Formula; Symmetry; Functional; Shear modulus [GPa]; Young's modulus [GPa]
rhombohedral Sc4GaS5; R-3m; r²SCAN; 43; 108
orthorhombic RbSb; P2_12_12_1; r²SCAN+rVV10; 6; 16
tetragonal Ba3VO5; I4/mcm; r²SCAN+U; 35; 92
trigonal Ag2TiS3; P31m; r²SCAN+rVV10; 19; 53
orthorhombic Mg2ZnWN4; Pmn2_1; r²SCAN+rVV10; 61; 161
triclinic SrLa2Sb5Se4S8; P1; r²SCAN; 15; 39
rhombohedral LiSbS2; R-3; r²SCAN+D4; 18; 44
cubic Ti7N8; Fm-3m; r²SCAN; 201; 482
monoclinic HgW2SeS3; P2/m; r²SCAN; 23; 59
Ta2VCo3; P63/mmc; r²SCAN; 120; 312
Li2S2O7; Pnma; r²SCAN; 22; 55
monoclinic Be7HgPo4Te4; C2; r²SCAN; 33; 81
ScHf6TaGe16; P1; r²SCAN; 74; 184
trigonal Y2AgGaO5; P31m; r²SCAN; 38; 104
orthorhombic CaCo3O6; Cmcm; r²SCAN; 70; 178
spinel-type Li2MoO4; -; r²SCAN+U+rVV10; 43; 108
monoclinic Ce2Ta2C3; C2/m; PBEsol; 124; 305
Co9Ge; Cmmm; r²SCAN; 87; 226
Hf6RuSb2; P-62m; r²SCAN; 66; 171
monoclinic LiYMgB2N4; P2/m; r²SCAN; 37; 100
hexagonal Mo3Ge2N2; P-6m2; r²SCAN; 120; 308
monoclinic K2C2O4·H2O; C2/c; r²SCAN+rVV10; 12; 33
Pd3Te2; Cmcm; r²SCAN; 28; 77
monoclinic Ba5Ag6C32; P2/m; r²SCAN+rVV10; 60; 148